DFT results

[harmonic transition-state theory on r²SCAN+rVV10//rev-vdW-DF2] Ru(acac)3* → Ru(acac)2* + acac* on H-precovered Ru(0001) (7.5 H/nm²), 1.59 nm² cell, acac: acetylacetonate (remark: the same calculation in rev-vdW-DF2 missed its lab check on clean surfaces' barriers; DFT didn't follow the whole path; may be too fast, as any rise to the separated fragments isn't counted): log10(k_f/s⁻¹) at 200 °C = 9.4, log10(k_f/s⁻¹) at 300 °C = 10.0, log10(k_f/s⁻¹) at 400 °C = 10.4
[harmonic transition-state theory on RPBE//rev-vdW-DF2] CH₃C(CH)NCCH₂* → CH₃CCH* + CH₂CN* on Si-terminated CoSi₂(111): log10(k_f/s⁻¹) at 200 °C = 0.2, log10(k_f/s⁻¹) at 300 °C = 2.4, log10(k_f/s⁻¹) at 400 °C = 3.9, common logarithm of the rate constant of the back reaction in s⁻¹ per site, at 300 °C and unit coverages = 2.2
[harmonic transition-state theory on rev-vdW-DF2] reaction MoO2Br2* + SiCl3* → MoO2Br* + SiBrCl3* on Si-terminated hexagonal MoSi2(10-11) (remark: this method missed its lab check on barriers; the surface itself rearranges; a lower path, on which other bonds change too, may exist; further bonds break past the saddle): log10 of the forward rate constant in site⁻¹ s⁻¹ at 200 °C and unit coverages = 2.0, log10 of the forward rate constant in site⁻¹ s⁻¹ at 300 °C and unit coverages = 3.8, log10 of the forward rate constant in site⁻¹ s⁻¹ at 400 °C and unit coverages = 5.1, common logarithm of the rate constant of the back reaction in s⁻¹ per site, at 300 °C and unit coverages = 7.3
[harmonic transition-state theory on rev-vdW-DF2] surface decomposition of CNH₂* to CNH* + H* on the Si termination of TiSi₂(111) in the C54 phase (remark: this method missed its lab check on barriers): log10(k_f/s⁻¹) at 200 °C = 3.8, log10(k_f/s⁻¹) at 300 °C = 5.4, log10(k_f/s⁻¹) at 400 °C = 6.5
[harmonic transition-state theory on rev-vdW-DF2] CH₂CHC_ads → CH₂CC_ads + H_ads on aluminum-terminated Al₃Ti(110) (remark: this method missed its lab check on barriers): log10(k_f/s⁻¹) at 200 °C = 2.6, log10(k_f/s⁻¹) at 300 °C = 4.6, log10(k_f/s⁻¹) at 400 °C = 5.9, common logarithm of the rate constant of the back reaction in s⁻¹ per site, at 300 °C and unit coverages = 7.4
[harmonic transition-state theory on RPBE//rev-vdW-DF2] the reaction Ir(C2H5)F5* + H* → IrF5* + C2H6* on Al/Ir-terminated IrAl(110) (remark: only an estimate, as no saddle converged): log10 of the forward rate constant in site⁻¹ s⁻¹ at 200 °C and unit coverages = -3.8, log10 of the forward rate constant in site⁻¹ s⁻¹ at 300 °C and unit coverages = -1.0, log10 of the forward rate constant in site⁻¹ s⁻¹ at 400 °C and unit coverages = 1.0, common logarithm of the rate constant of the back reaction in s⁻¹ per site, at 300 °C and unit coverages = -9.8
[harmonic transition-state theory on rev-vdW-DF2] cyclo[C(CC)CCH(O)CCHCH]* fragmentation to cyclo[CCCH(O)CCHCH]* + C2* on the (111) surface of molybdenum (remark: this method missed its lab check on barriers; the saddle has no imaginary mode on a rigid slab; the barrier may be too low, as DFT didn't follow the whole path): log10(k_f/s⁻¹) at 200 °C = 3.3, log10(k_f/s⁻¹) at 300 °C = 5.0, log10(k_f/s⁻¹) at 400 °C = 6.2, common logarithm of the rate constant of the back reaction in s⁻¹ per site, at 300 °C and unit coverages = 4.9
[harmonic transition-state theory on r²SCAN+rVV10//rev-vdW-DF2] dissociation of adsorbed NH₂N into adsorbed NHN and H on Rh(211) (remark: the same calculation in rev-vdW-DF2 missed its lab check on barriers; the slab's lower magnetic state isn't used): log10(k_f/s⁻¹) at 200 °C = 8.2, log10(k_f/s⁻¹) at 300 °C = 8.9, log10(k_f/s⁻¹) at 400 °C = 9.5, common logarithm of the rate constant of the back reaction in s⁻¹ per site, at 300 °C and unit coverages = 2.2
[harmonic transition-state theory on rev-vdW-DF2] the reaction Ir(CH2CHCCH2)* → Ir* + CH2CHCCH2* on Ir(211) (remark: this method missed its lab check on barriers; the saddle is mainly another motion than the bond's breaking): log10(k_f/s⁻¹) at 200 °C = 2.9, log10(k_f/s⁻¹) at 300 °C = 4.7, log10(k_f/s⁻¹) at 400 °C = 6.0, common logarithm of the rate constant of the back reaction in s⁻¹ per site, at 300 °C and unit coverages = 5.3
[harmonic transition-state theory on optB88-vdW//rev-vdW-DF2] dissociation of adsorbed CH₃C(O)CHC(O)CHO into adsorbed CH₃C(O)CHC(O)CO and H on Cu(111) (remark: the same calculation in rev-vdW-DF2 missed its lab check on barriers): log10(k_f/s⁻¹) at 200 °C = 5.7, log10(k_f/s⁻¹) at 300 °C = 7.2, log10(k_f/s⁻¹) at 400 °C = 8.2, common logarithm of the rate constant of the back reaction in s⁻¹ per site, at 300 °C and unit coverages = 9.4
[harmonic transition-state theory on r²SCAN+rVV10//rev-vdW-DF2] decomposition of chemisorbed or physisorbed ScHCl₂ to surface-bound ScCl₂ and H on Al/Sc-terminated Al₃Sc(111) (remark: the same calculation in rev-vdW-DF2 missed its lab check on barriers): log10(k_f/s⁻¹) at 200 °C = 11.1, log10(k_f/s⁻¹) at 300 °C = 11.5, log10(k_f/s⁻¹) at 400 °C = 11.8, common logarithm of the rate constant of the back reaction in s⁻¹ per site, at 300 °C and unit coverages = 10.3
[harmonic transition-state theory on optB88-vdW//rev-vdW-DF2] reaction cyclo[CH2CHCHCHCHCH]* → C6H6* + H* on Mo/N-terminated β-Mo2N(001) (remark: the same calculation in rev-vdW-DF2 missed its lab check on barriers): log10(k_f/s⁻¹) at 200 °C = 11.1, log10(k_f/s⁻¹) at 300 °C = 11.5, log10(k_f/s⁻¹) at 400 °C = 11.7, common logarithm of the rate constant of the back reaction in s⁻¹ per site, at 300 °C and unit coverages = 4.2
[harmonic transition-state theory on rev-vdW-DF2] Co(CH₃C(O)CHC(CH₂)O)(acac)* dissociation into Co(acac)* and CH₃C(O)CHC(CH₂)O* on Co/Si-terminated CoSi(100), acac: acetylacetonate (remark: this method missed its lab check on barriers; DFT didn't follow the whole path): log10(k_f/s⁻¹) at 200 °C = 3.7, log10(k_f/s⁻¹) at 300 °C = 5.5, log10(k_f/s⁻¹) at 400 °C = 6.7, common logarithm of the rate constant of the back reaction in s⁻¹ per site, at 300 °C and unit coverages = -2.1
[harmonic transition-state theory on r²SCAN+rVV10//rev-vdW-DF2] reaction Al(CH3CH(CH2)CH3)(iPr-amd)* → Al(CH3CH(CH2)CH3)* + iPr-amd* on Al/Ni-terminated NiAl(110), iPr-amd: N,N'-diisopropylacetamidinate (remark: the same calculation in rev-vdW-DF2 missed its lab check on barriers; the saddle has no imaginary mode on a rigid slab; DFT didn't follow the whole path): log10(k_f/s⁻¹) at 200 °C = 3.7, log10(k_f/s⁻¹) at 300 °C = 5.4, log10(k_f/s⁻¹) at 400 °C = 6.5, common logarithm of the rate constant of the back reaction in s⁻¹ per site, at 300 °C and unit coverages = 8.1
[harmonic transition-state theory on optB88-vdW//rev-vdW-DF2] CH₂CH_ads → CH₂C_ads + H_ads on silicon-terminated TaSi₂(10-12) (remark: the same calculation in rev-vdW-DF2 missed its lab check on barriers): log10(k_f/s⁻¹) at 200 °C = 5.7, log10(k_f/s⁻¹) at 300 °C = 7.0, log10(k_f/s⁻¹) at 400 °C = 8.0, common logarithm of the rate constant of the back reaction in s⁻¹ per site, at 300 °C and unit coverages = 5.1
[harmonic transition-state theory on RPBE//rev-vdW-DF2] the reaction Ta(N(CH3)2)4(NH2)* → Ta(HN(CH3)2)(N(CH3)2)3(NH)* on N-terminated ε-TaN(10-11): log10(k_f/s⁻¹) at 200 °C = 3.4, log10(k_f/s⁻¹) at 300 °C = 4.9, log10(k_f/s⁻¹) at 400 °C = 6.0, log10(k_−1/s⁻¹), reverse step, T = 300 °C = 0.4
[harmonic transition-state theory on r²SCAN+rVV10//rev-vdW-DF2] decomposition of surface-bound Zn(N(CH₃)₂) to an adsorbed zinc atom and adsorbed N(CH₃)₂ on the tungsten (110) surface (remark: the same calculation in rev-vdW-DF2 missed its lab check on barriers): log10(k_f/s⁻¹) at 200 °C = 11.6, log10(k_f/s⁻¹) at 300 °C = 11.8, log10(k_f/s⁻¹) at 400 °C = 12.0, common logarithm of the rate constant of the back reaction in s⁻¹ per site, at 300 °C and unit coverages = 7.2